Simulation summary

- IrAl (Pm-3m), one Br atom captured by the Al monovacancy, Br coordination: 8 Ir + 6 Al: RPBE on rescaled r²SCAN geometries (remark: not checked against measurements; the real crystal is probably full of vacancies, unlike this ideal one; the small cell strains the interstitial, raising its energy) binding energy of interstitial Br to the vacancy (positive if they attract, without zero-point energy) 5.09 eV, binding energy of interstitial Br to the vacancy (positive if they attract, with zero-point energy from r2SCAN) 5.11 eV
- RhAl (rhodium aluminide) (Pm-3m), one Br atom captured by the Al monovacancy, Br coordination: 8 Rh + 6 Al: PBEsol on rescaled r²SCAN geometries (remark: not checked against measurements; the small cell strains the interstitial, raising its energy) binding energy of interstitial Br to the vacancy (positive if they attract, without zero-point energy) 5.99 eV, binding energy of interstitial Br to the vacancy (positive if they attract, with zero-point energy from r2SCAN) 6.01 eV
- Ti2N (dititanium nitride) (P4_2/mnm), one Br atom captured by the N monovacancy, Br coordinated by 6 Ti: RPBE on rescaled r²SCAN geometries (remark: not checked against measurements) binding energy of interstitial Br to the vacancy (positive if they attract, without zero-point energy) 1.81 eV, binding energy of interstitial Br to the vacancy (positive if they attract, with zero-point energy from r2SCAN) 1.81 eV
- MoN (molybdenum mononitride) (Pnma), one Br atom captured by the N monovacancy, Br coordination: 6 Mo + 8 N: PBEsol on rescaled r²SCAN geometries (remark: not checked against measurements; the small cell strains the interstitial, raising its energy) binding energy of interstitial Br to the vacancy (positive if they attract, without zero-point energy) 4.03 eV, binding energy of interstitial Br to the vacancy (positive if they attract, with zero-point energy from r2SCAN) 4.03 eV
- TaN (tantalum nitride) (P-62m), one Br atom captured by the Ta monovacancy, lowest-energy Ta site, Br coordinated by 6 N and 1 Ta: RPBE on rescaled r²SCAN geometries (remark: not checked against measurements; the small cell strains the interstitial, raising its energy; includes the vacancy's move to another kind of site) binding energy of interstitial Br to the vacancy (positive if they attract, without zero-point energy) 4.52 eV, binding energy of interstitial Br to the vacancy (positive if they attract, with zero-point energy from r2SCAN) 4.54 eV
- Al3Sc (scandium trialuminide) (Pm-3m), one Br atom captured by the Al monovacancy, Br coordination: 4 Sc + 8 Al: RPBE on rescaled r²SCAN geometries (remark: not checked against measurements) binding energy of interstitial Br to the vacancy (positive if they attract, without zero-point energy) 3.43 eV, binding energy of interstitial Br to the vacancy (positive if they attract, with zero-point energy from r2SCAN) 3.44 eV
- PtAl2 (platinum dialuminide) (Fm-3m), one Br atom captured by the Al monovacancy, Br coordination: 4 Pt + 6 Al: r²SCAN (remark: not checked against measurements; the lowest interstitial has a host atom off its site, which may take a high barrier to reach; in the undisturbed crystal it would dissolve less, bind to vacancies much more strongly and perhaps move faster) binding energy of interstitial Br to the vacancy (positive if they attract, without zero-point energy) 0.95 eV, binding energy of interstitial Br to the vacancy (positive if they attract, with zero-point energy) 0.95 eV
- RuAl (ruthenium aluminide) (Pm-3m), one Br atom captured by the Al monovacancy, Br coordination: 8 Ru + 6 Al: r²SCAN (remark: not checked against measurements; the small cell strains the interstitial, raising its energy; the lone vacancy reconstructs, with one Ru atom moved from its own site to a site of Al) binding energy of interstitial Br to the vacancy (positive if they attract, without zero-point energy) 6.50 eV, binding energy of interstitial Br to the vacancy (positive if they attract, with zero-point energy) 6.52 eV